First-principles data

HSE06, on the structure from r2SCAN predicts that RbBe2F5 in P321, trigonal has an electronic contribution to the relative permittivity at the HSE06 level of 1.78.

HSE06, on the structure from r2SCAN predicts that AgSCN in R3m, rhombohedral has an electronic contribution to the relative permittivity at the HSE06 level of 3.16.

HSE06, on the structure from r2SCAN predicts that Na2WO4 in C2/c, monoclinic has an electronic contribution to the relative permittivity at the HSE06 level of 3.11.

HSE06, on the structure from r2SCAN gives Pb3(BO3)2 in R-3c, rhombohedral an electronic contribution to the relative permittivity at the HSE06 level of 4.51.

HSE06, on the structure from r2SCAN gives zircon-type ScAsO4 in I41/amd an electronic contribution to the relative permittivity at the HSE06 level of 3.57.

HSE06, on the structure from r2SCAN+rVV10 gives InSn2Cl5 in P2_1/c, monoclinic an electronic contribution to the relative permittivity at the HSE06 level of 4.74.

HSE06, on the structure from r2SCAN+rVV10 predicts that Be2B3P7O24 in C222 has an electronic contribution to the relative permittivity at the HSE06 level of 2.12.

HSE06, on the structure from r2SCAN predicts that RbTlC4O4 in C2/m has an electronic contribution to the relative permittivity at the HSE06 level of 2.96.

HSE06, on the structure from r2SCAN predicts that BaLaO(BO3) in P-6m2, hexagonal has an electronic contribution to the relative permittivity at the HSE06 level of 3.29.

HSE06, on the structure from r2SCAN gives cryolite-type Na3LuF6 in P21/c an electronic contribution to the relative permittivity at the HSE06 level of 1.90.

HSE06, on the structure from r2SCAN predicts that cubic CdO2 in Pa-3 has an electronic contribution to the relative permittivity at the HSE06 level of 3.50.

HSE06, on the structure from r2SCAN predicts that CaBrO2(ClO2) in C2, monoclinic has an electronic contribution to the relative permittivity at the HSE06 level of 2.80.

HSE06, on the structure from r2SCAN gives PON in I212121 an electronic contribution to the relative permittivity at the HSE06 level of 2.97.

HSE06, on the structure from r2SCAN+rVV10 predicts that PtP2H2 in Pbca, orthorhombic has an electronic contribution to the relative permittivity at the HSE06 level of 8.68.

HSE06, on the structure from r2SCAN predicts that LuMgF5 in C2/c, monoclinic has an electronic contribution to the relative permittivity at the HSE06 level of 2.01.

HSE06, on the structure from r2SCAN gives NaAuF4 in I4/mcm, tetragonal an electronic contribution to the relative permittivity at the HSE06 level of 2.38.

HSE06, on the structure from r2SCAN+rVV10 predicts that Au3ScCl6 in R-3 has an electronic contribution to the relative permittivity at the HSE06 level of 4.35.

HSE06, on the structure from r2SCAN gives HgGaF4 in P-1, triclinic an electronic contribution to the relative permittivity at the HSE06 level of 2.69.

HSE06, on the structure from r2SCAN predicts that BaNH in I4mm has an electronic contribution to the relative permittivity at the HSE06 level of 4.23.

HSE06, on the structure from r2SCAN predicts that ZnC4O4 in I-4, tetragonal has an electronic contribution to the relative permittivity at the HSE06 level of 3.12.

HSE06, on the structure from r2SCAN predicts that half-Heusler LiZnAs has an electronic contribution to the relative permittivity at the HSE06 level of 11.69.

HSE06, on the structure from r2SCAN+rVV10 predicts that ScTaS4 in P2 has an electronic contribution to the relative permittivity at the HSE06 level of 7.78.

HSE06, on the structure from r2SCAN+rVV10 gives ZB InP an electronic contribution to the relative permittivity at the HSE06 level of 9.07. Experiment gives InP (F-43m) an electronic permittivity of 9.52 (cubic).

HSE06, on the structure from r2SCAN+rVV10 gives hieratite (K2SiF6) an electronic contribution to the relative permittivity at the HSE06 level of 1.87.